Calculated properties

Calculations on an O atom (bonded to 1 In and 3 Zn; 2.90 Å from the defect) at interstitial H (charge -1; as H on metal; nearest metals In at 1.8 Å, Ga at 2.2 Å, Zn at 2.3 Å, In at 3.1 Å and In at 3.3 Å) in amorphous In-Ga-Zn-O (In:Ga:Zn = 3:1:2) with r2SCAN meta-GGA (remark: not checked against measurements; a learned potential made the glass; usually not the lowest form at this charge; without the cell's charged background, about 0.2 eV higher per unit of positive charge; with the core hole its sign may differ) yield a ΔEB(O 1s, initial state) with respect to the pristine-film O average of 0.00 eV and an O 1s binding energy shift without final-state effects, relative to the same atom in the absence of the defect of -0.12 eV.
With r2SCAN meta-GGA, we obtain for an O atom (bonded to 1 In, 2 Ga and 1 Zn; 2.88 Å from the defect) at an O vacancy holding two H (charge +2; as one H on metal and a hydroxyl; the missing O was bonded to 3 In and 1 Zn; nearest metals In at 2.1 Å, In at 2.1 Å, In at 2.6 Å, Zn at 2.7 Å and Ga at 3.2 Å) in a-InGaZnO4 (cooling rate 3 K/ps) (remark: not checked against measurements; a learned potential made the glass; without the cell's charged background, about 0.2 eV higher per unit of positive charge; with the core hole its sign may differ) a ΔEB(O 1s, initial state) with respect to the pristine-film O average of 0.07 eV and an O 1s binding energy shift without final-state effects, relative to the same atom in the absence of the defect of 0.32 eV.
Calculations on an O atom (bonded to 1 Ga and 2 Zn; 3.94 Å from the defect) at interstitial H (charge -1; as H on metal; nearest metals Ga at 1.6 Å, Zn at 2.0 Å, Zn at 2.8 Å, Zn at 2.9 Å and Zn at 3.1 Å) in amorphous ternary oxide containing gallium and zinc in a mole ratio of 1 to 5 with r2SCAN meta-GGA (remark: not checked against measurements; a learned potential made the glass; usually not the lowest form at this charge; includes a lasting rearrangement of the glass; without the cell's charged background, about 0.2 eV higher per unit of positive charge; with the core hole its sign may differ) yield a ΔEB(O 1s, initial state) with respect to the pristine-film O average of -0.12 eV and an O 1s binding energy shift without final-state effects, relative to the same atom in the absence of the defect of 0.04 eV.
With r2SCAN meta-GGA, we obtain for an O atom (bonded to 3 In and 1 Zn; 3.20 Å from the defect) at interstitial H (charge +1; as a hydroxyl; nearest metals Ga at 2.5 Å, In at 2.5 Å, In at 2.5 Å, Zn at 2.7 Å and In at 3.3 Å) in amorphous In-Ga-Zn-O (In:Ga:Zn = 4:1:1) (remark: not checked against measurements; a learned potential made the glass; without the cell's charged background, about 0.2 eV higher per unit of positive charge; with the core hole its sign may differ) a ΔEB(O 1s, initial state) with respect to the pristine-film O average of 0.24 eV and an O 1s binding energy shift without final-state effects, relative to the same atom in the absence of the defect of 0.43 eV.
Calculations on an O atom (bonded to 1 In, 1 Ga and 2 Zn; 3.61 Å from the defect) at interstitial H (charge -1; as H on metal; nearest metals Zn at 1.8 Å, In at 1.9 Å, Ga at 2.9 Å, Zn at 3.1 Å and In at 3.1 Å) in amorphous In-Ga-Zn-O (In:Ga:Zn = 3:2:1) with r2SCAN meta-GGA (remark: not checked against measurements; a learned potential made the glass; usually not the lowest form at this charge; without the cell's charged background, about 0.2 eV higher per unit of positive charge; with the core hole its sign may differ) yield a ΔEB(O 1s, initial state) with respect to the pristine-film O average of -0.18 eV and an O 1s binding energy shift without final-state effects, relative to the same atom in the absence of the defect of -0.10 eV.
With r2SCAN meta-GGA, we obtain for an O atom (bonded to 1 In and 3 Zn; 3.57 Å from the defect) at interstitial H (charge +1; as a hydroxyl; nearest metals Zn at 2.3 Å, Zn at 2.5 Å, In at 2.6 Å, Zn at 2.9 Å and In at 2.9 Å) in amorphous ternary oxide containing indium and zinc in a mole ratio of 1 to 1 (remark: not checked against measurements; a learned potential made the glass; without the cell's charged background, about 0.2 eV higher per unit of positive charge; with the core hole its sign may differ) a ΔEB(O 1s, initial state) with respect to the pristine-film O average of 0.18 eV and an O 1s binding energy shift without final-state effects, relative to the same atom in the absence of the defect of 0.12 eV.
Calculations on an O atom (bonded to 3 Ga; 2.68 Å from the defect) at interstitial H (charge -1; as a hydroxyl; nearest metals Ga at 2.5 Å, Ga at 2.5 Å, Ga at 2.6 Å, Ga at 2.7 Å and Ga at 2.7 Å) in Ga2O3 (amorphous) with r2SCAN meta-GGA (remark: not checked against measurements; a learned potential made the glass; metals trap two of the electrons, and in HSE06 such forms are almost never as stable as charge +1; includes a lasting rearrangement of the glass; without the cell's charged background, about 0.2 eV higher per unit of positive charge; with the core hole its sign may differ) yield a ΔEB(O 1s, initial state) with respect to the pristine-film O average of 0.34 eV and an O 1s binding energy shift without final-state effects, relative to the same atom in the absence of the defect of 0.01 eV.
Calculations on an O atom (bonded to 1 In and 2 Zn; to 3 In and 2 Zn without the defect; 2.75 Å from the defect) at an O vacancy holding two H (charge +2; as one H on metal and a hydroxyl; the missing O was bonded to 1 In and 3 Zn; nearest metals Zn at 2.0 Å, Zn at 2.3 Å, Zn at 2.4 Å, In at 2.4 Å and Zn at 3.2 Å) in amorphous ternary oxide containing indium and zinc in a mole ratio of 1 to 3 with r2SCAN meta-GGA (remark: not checked against measurements; a learned potential made the glass; without the cell's charged background, about 0.2 eV higher per unit of positive charge; with the core hole its sign may differ) yield a ΔEB(O 1s, initial state) with respect to the pristine-film O average of 0.45 eV and an O 1s binding energy shift without final-state effects, relative to the same atom in the absence of the defect of 0.30 eV.
Calculations on an O atom (bonded to 1 In and 2 Ga; 3.84 Å from the defect) at an O vacancy (charge 0; the missing O was bonded to 1 In, 1 Ga and 1 Zn; nearest metals Zn at 1.7 Å, In at 2.0 Å, Ga at 2.6 Å, Zn at 3.2 Å and Ga at 3.6 Å) in amorphous In-Ga-Zn-O (In:Ga:Zn = 1:3:2) with r2SCAN meta-GGA (remark: not checked against measurements; a learned potential made the glass; with the core hole its sign may differ) yield a ΔEB(O 1s, initial state) with respect to the pristine-film O average of -0.85 eV and an O 1s binding energy shift without final-state effects, relative to the same atom in the absence of the defect of -0.24 eV.
Calculations on an O atom (bonded to 1 In and 2 Ga; 2.64 Å from the defect) at interstitial H (charge +1; as a hydroxyl; nearest metals In at 2.4 Å, Ga at 2.6 Å, In at 2.7 Å, In at 2.9 Å and Ga at 3.2 Å) in amorphous ternary oxide containing indium and gallium in a mole ratio of 3 to 1 with r2SCAN meta-GGA (remark: not checked against measurements; a learned potential made the glass; without the cell's charged background, about 0.2 eV higher per unit of positive charge; with the core hole its sign may differ) yield a ΔEB(O 1s, initial state) with respect to the pristine-film O average of 0.25 eV and an O 1s binding energy shift without final-state effects, relative to the same atom in the absence of the defect of 0.23 eV.
With r2SCAN meta-GGA, we obtain for an O atom (bonded to 1 In and 2 Ga; 2.95 Å from the defect) at an O vacancy (charge 0; the missing O was bonded to 2 In, 1 Ga and 1 Zn; nearest metals Ga at 1.8 Å, In at 2.1 Å, In at 2.1 Å, Zn at 2.5 Å and Ga at 3.5 Å) in amorphous In-Ga-Zn-O (In:Ga:Zn = 5:1:3) (remark: not checked against measurements; a learned potential made the glass; with the core hole its sign may differ) a ΔEB(O 1s, initial state) with respect to the pristine-film O average of 0.33 eV and an O 1s binding energy shift without final-state effects, relative to the same atom in the absence of the defect of -0.20 eV.
Calculations on an O atom (bonded to 2 Ga and 2 Zn; 3.00 Å from the defect) at an O vacancy holding one H (charge -1; as H on metal; the missing O was bonded to 1 Ga and 3 Zn; nearest metals Ga at 1.5 Å, Zn at 1.7 Å, Zn at 1.8 Å, Zn at 2.0 Å and Ga at 3.3 Å) in amorphous ternary oxide containing gallium and zinc in a mole ratio of 1 to 1 with r2SCAN meta-GGA (remark: not checked against measurements; a learned potential made the glass; metals trap two of the electrons, and in HSE06 such forms are almost never as stable as charge +1; without the cell's charged background, about 0.2 eV higher per unit of positive charge; with the core hole its sign may differ) yield a ΔEB(O 1s, initial state) with respect to the pristine-film O average of 0.26 eV and an O 1s binding energy shift without final-state effects, relative to the same atom in the absence of the defect of 0.11 eV.